DFT results

crystal, symmetry, theory, average volume per atom [Å^3/atom]
Hg2Mg4S3Se3, #156, DFT (r2SCAN), 25.5